the transition-state structure for O diffusing into TaSi<sub>2</sub>(10-12) (Si termination) (1.0 oxygen atoms nm⁻², on the path linking the energetically preferred shallow (≤ 2.15 Å) and deeper (2.15–4.3 Å) subsurface positions) was studied in rev-vdW-DF2, where its maximum relaxation distance of any host atom equals 0.65 Å and its host deformation energy equals 1.69 eV. atomic carbon adsorbed on the Ni–Si-terminated (111) surface of NiSi (axes b < a < c, 1.3 C atoms/nm², most stable site) was studied in rev-vdW-DF2, where its maximum relaxation distance of any host atom equals 0.51 Å and its host deformation energy equals 0.72 eV.